Computed values

Calculations on a (110) slab of thortveitite-type Ge2O7Sc2 (15.4 Å thick film) with HSE06 yield an electron affinity (EA) of 2.50 eV. Calculations on a neutral Ga vacancy in CaPd4Ga2Al [R-3m] (32-atom cell, from the pure elements) with PBEsol (remark: doubtful) yield a formation energy E_f of 2.22 eV. With HISS, we obtain for Ga5Ru2Sr [C2/m] a calculated bandgap of 0.00 eV. With r2SCAN, we obtain for Co2Ni3PtSi6 [Pm] a mean atomic volume of 11.8 Å^3/atom. Calculations on a (010) slab of PbSSeSn [Cm] (4.2 Å thick film) with HISS yield a calculated bandgap of 2.02 eV. Calculations on a (110) slab of AuPt2 [I4/mmm] (4.0 Å thick film) with optB88-vdW (remark: doubtful: it includes the strain energy of another functional's geometry) yield a specific surface energy of 1.81 J m⁻². Calculations on a neutral P-site vacancy in HfNi4P2 [P4_2/mnm] (28-atom supercell, referenced to the pure elements) with r2SCAN yield a formation energy E_f of 3.40 eV. With PBEsol, we obtain for a (001) slab of AuCsSe2Te [C2/c] (3.6 Å thick film) a calculated bandgap of 1.78 eV.